- orthorhombic ordered Sn0.125Si0.875 in Amm2: CHGNet 0.3.0 (machine-learned potential) lowest ω_opt(Γ) (< 0 if imaginary) 38.77 cm^-1
- Bi2Se2Te, sheet, -1% biaxial strain in its plane: MACE-MPA-0+D3(BJ) (machine-learned potential) lowest ω_opt(Γ) (< 0 if imaginary) 41.00 cm^-1